Simulation summary

## orthorhombic Al₄CoLa (No. 51)
r2SCAN results
αa (300 K): 9.9 ppm/°C
thermal expansion coefficient along the b axis at 300 K: 11.1 ppm/°C
linear thermal expansion coefficient along the c axis at 300 K: 10.8 ppm/°C

## tetragonal Ag₂SrGe₂ (No. 139)
r2SCAN results
αa (300 K): 23.0 ppm/°C
thermal expansion coefficient along the b axis at 300 K: 23.0 ppm/°C
linear thermal expansion coefficient along the c axis at 300 K: 9.1 ppm/°C

## NbGe2 (P6222)
r2SCAN results
αa (300 K): 10.2 ppm/°C
thermal expansion coefficient along the b axis at 300 K: 10.2 ppm/°C
linear thermal expansion coefficient along the c axis at 300 K: 8.8 ppm/°C

## orthorhombic BaTe₂O₆ (No. 63)
r2SCAN results
αa (300 K): 10.3 ppm/°C
thermal expansion coefficient along the b axis at 300 K: 24.0 ppm/°C
linear thermal expansion coefficient along the c axis at 300 K: 5.6 ppm/°C

## Cu2ScO4 (I41/a)
r2SCAN results
αa (300 K): 7.8 ppm/°C
thermal expansion coefficient along the b axis at 300 K: 7.8 ppm/°C
linear thermal expansion coefficient along the c axis at 300 K: 7.9 ppm/°C

## trigonal BaSi₄O₉ (No. 150)
r2SCAN results
αa (300 K): 5.0 ppm/°C
thermal expansion coefficient along the b axis at 300 K: 5.0 ppm/°C
linear thermal expansion coefficient along the c axis at 300 K: 4.1 ppm/°C

## orthorhombic MnB₄ (manganese tetraboride) (No. 58)
r2SCAN results
αa (300 K): 6.9 ppm/°C
thermal expansion coefficient along the b axis at 300 K: 3.1 ppm/°C
linear thermal expansion coefficient along the c axis at 300 K: 5.2 ppm/°C

## β-Al₉Mn₃Si
r2SCAN results
αa (300 K): 11.1 ppm/°C
thermal expansion coefficient along the b axis at 300 K: 11.1 ppm/°C
linear thermal expansion coefficient along the c axis at 300 K: 13.7 ppm/°C

## hexagonal Ti₅Ge₃ (No. 193)
r2SCAN results
αa (300 K): 5.7 ppm/°C
thermal expansion coefficient along the b axis at 300 K: 5.7 ppm/°C
linear thermal expansion coefficient along the c axis at 300 K: 14.5 ppm/°C

## orthorhombic ZnSe₂O₅ (zinc diselenite) (No. 60)
r2SCAN results
αa (300 K): 5.2 ppm/°C
thermal expansion coefficient along the b axis at 300 K: 6.6 ppm/°C
linear thermal expansion coefficient along the c axis at 300 K: 19.8 ppm/°C

## quartz-type germanium oxide
r2SCAN results
αa (300 K): 12.2 ppm/°C
thermal expansion coefficient along the b axis at 300 K: 12.2 ppm/°C
linear thermal expansion coefficient along the c axis at 300 K: 0.8 ppm/°C
lab value: GeO2 (phase not stated): linear thermal expansion coefficient = 6 10⁻⁶/K (in the basal plane, 300 K); GeO2 (tetragonal, P42/mnm): linear thermal expansion coefficient = 1.61 10⁻⁶/K (along c, 300 K)

## orthorhombic Mn₃V₂O₈ (manganese orthovanadate) (No. 64)
r2SCAN+U results
αa (300 K): 16.0 ppm/°C
thermal expansion coefficient along the b axis at 300 K: 4.7 ppm/°C
linear thermal expansion coefficient along the c axis at 300 K: 4.0 ppm/°C